r2SCAN gives hexagonal MgZr12TlC6Te4 (P-6, #174) a shear modulus of elasticity of 87 GPa and an elastic modulus (E) of 212 GPa.

r2SCAN gives NaLiCaI4 (P2/m) a magnetic moment of 0.0 μB/atom.